{"formula": "SnSiO4", "sg": "Cmmm", "case": "neutral O vacancy (4-fold site), 24-atom cell", "xc": "HSE06@PBE", "calculated widest gap near the Fermi level [eV]": 3.477, "calculated gap between filled and empty levels [eV]": 3.477}
{"formula": "monoclinic GaIn3Se2Te2", "sg": "Cm, No. 8", "case": "2D sheet, 2 layers", "xc": "PBE0@PBE", "calculated band gap [eV]": 1.93}
{"formula": "orthorhombic TaW2 intermetallic", "sg": "Fmmm, No. 69", "case": "neutral antisite Ta on the W sublattice (TaW), 36-atom cell, W-rich", "xc": "r2SCAN", "defect formation energy [eV]": 0.25}
{"formula": "monoclinic Al2AsGa2InSb4", "sg": "Cm, No. 8", "xc": "LDA", "volume [Å³ per atom]": 27.9}
{"formula": "rhombohedral Al2AsP", "sg": "R3m, No. 160", "case": "neutral As self-interstitial (As(i)), 28-atom cell", "xc": "PBEsol", "largest shift of a host atom [Å]": 1.079}
{"formula": "monoclinic hafnium tantalum carbide (HfTa2C3)", "sg": "C2/m, No. 12", "case": "Nb-on-Ta substitution (NbTa), 1 in 10", "xc": "PET-MAD-S 1.6 (machine-learned potential)", "substitution energy [eV]": 0.00}
{"formula": "rhombohedral BiLi2O6Sb", "sg": "R3, No. 146", "xc": "rSCAN", "remark": "doubtful", "hole mass (harmonic mean over directions) [m_e]": 3.143}
{"formula": "θ-Al2O3", "sg": "C2/m", "case": "(100) surface, 17.4 Å film", "xc": "HSE06+D3(BJ)", "calculated band gap [eV]": 5.94, "experiment": "bulk Al2O3 (θ, C2/m): band gap 7.4 eV"}
{"formula": "(1 0 0)-oriented rutile O2Ru surface", "case": "8.9 Å film", "xc": "PBEsol", "work function [eV]": 5.66, "experiment": "O2Ru (P42/mnm): work function 4.9 eV"}
{"formula": "tetragonal CGe2O2", "sg": "I-4m2, No. 119", "case": "2D sheet, 5 layers", "xc": "SCAN", "remark": "doubtful", "hole mass (harmonic mean over directions) [m_e]": 0.552}
{"formula": "tetragonal ZrGa3 intermetallic", "sg": "I4/mmm, No. 139", "case": "(1 0 0) slab, 5.8 Å film", "xc": "PBEsol", "density of states within about 0.2 eV of the Fermi level [states/eV per atom]": 0.656}
{"formula": "tetragonal Fe2GeO4", "sg": "I41/amd, No. 141", "case": "Al-on-Ge substitution (AlGe), 1 in 4", "xc": "vdW-DF2", "remark": "doubtful: it includes the strain energy of another functional's geometry", "substitution energy [eV]": -5.20}